First-principles data

[MACE-MPA-0 (machine-learned potential)] HfRu2IrO8 in Immm, O-site N (N_O) (next to 1 Hf and 2 Ru), substitution level 1/16: energy of substitution = 3.47 eV
[PBE+rVV10L] Be in P6_3/mmc, neutral lattice vacancy (V_Be), relative to the pure elements, supercell of 72 atoms (remark: doubtful: it includes the strain energy of another functional's geometry): formation energy E_f = 0.90 eV; vs measured: Be (hcp, P63/mmc): vacancy formation energy = 0.86 eV
[DFT-LDA] MoReS4 in Pm, freestanding sheet, 1-layer: work function = 4.74 eV
[PET-OMat-S+D3(BJ) (machine-learned potential)] BiSbSe3 in R3m: V/N = 27.4 Å3/atom
[DFT (PBEsol)] Ir4Cd in R-3m, (10-11) face, 7.1 Å slab: γ_surf = 2.49 J/m2
[DFT (PBEsol)] Au, (111) film, about 7 Å thick, with Pd for the outermost Au: mean nearest-neighbour (NN) spacing = 2.780 Å, thickness excluding van der Waals radii = 4.437 Å, substituent–host nearest-neighbor distance in the film = 2.780 Å
[DFT (PBEsol)] RuCu2Al6 in P-3m1: D(E) averaged from about 0.4 eV below to about 0.4 eV above EF = 0.382 states/eV per atom
[SevenNet-0 (machine-learned potential)] Ti2NbN3 in C2/m: lowest zone-center optical phonon frequency (negative if imaginary) = 60.66 1/cm
[DFT (PBE)] YbTlSSe in R3m: V/N = 26.2 Å3/atom
[DFT (PBE)] ordered SnS1.5Te0.25Se0.25 in Cm (remark: doubtful: the gap is so narrow that the bands may be inverted): electron band mass = 0.37 m0
[HSE06@PBE] β-SiC: calculated largest gap near EF = 2.257 eV, calculated electronic gap between occupied and empty levels = 2.257 eV; vs measured: band gap = 2.3 eV (β, sphalerite, 298 K)
[PBE0@PBE] SrCO3 in Pnma, (110) face, 8.4 Å slab: calculated direct gap Eg,dir = 5.598 eV
[revTPSS] Sn3SiGeC3 in R3m, (11-20) face, 3.6 Å slab: electron affinity χ = 4.32 eV
[DFT (r2SCAN)] ThTi2O6 in C2/c, Ti-site In (In_Ti), 25% In-doped: total spin magnetic moment of the cell = 1 Bohr magnetons, largest single-site spin moment (m_max) = 0.449 Bohr magnetons
[DFT (PBEsol)] N-melilite (Y2Si3N4O3): ΔHf = -2.23 eV/atom
[PET-OMAD-S+D3(BJ) (machine-learned potential)] BiSbTe3 in P21/m: V/N = 30.6 Å3/atom